Formula & Space group & System & Theory & Remark & Result \\
\hline
WMo3S5Se3 & Cm & neutral Se-on-S antisite (site 4 of 5), 24-atom cell, from the pure elements & MACE-MPA-0 (machine-learned potential) & doubtful: it includes the strain energy of another functional's geometry & formation energy 0.5 eV \\
MgCd2Zn3Se6 & P31m & - & GLLB-SC & - & hole mass (harmonic mean over directions) 0.382 m_e \\